Calculated properties

[rev-vdW-DF2] the reaction Mo(EtCp)2* + O* → Mo(EtCp)* + cyclo[C(CH2CH3)(O)CHCHCHCH]* on Mo(110) (remark: this method missed its lab check; the saddle is only one stage's, and another may be higher; a lower path, on which other bonds change too, may exist; DFT didn't follow the whole path): activation energy relative to the separately adsorbed reactants = 2.93 eV
[rev-vdW-DF2] reaction Ru(dmpd)2* + H* → Ru(dmpd)* + Hdmpd* on Ru(0001) precovered with 10.1 H per nm², 1.59 nm² cell, Hdmpd: 2,4-dimethyl-1,3-pentadiene, dmpd: 2,4-dimethylpentadienyl (remark: this method missed its lab check on clean surfaces' barriers; the search may have missed a lower arrangement of the layer; the path may rise further; the barrier may be too low, as DFT didn't follow the whole path; a lower path may have been missed; only an estimate, as no saddle converged): activation energy relative to the separately adsorbed reactants = 1.41 eV